Computed values

formula & space group & system & theory & change in net magnetic moment per vacancy [μB] \\
\hline
F8 H2 Mn5 & I41md, #109 & neutral hydrogen monovacancy (VH) & r²SCAN+U & 1 \\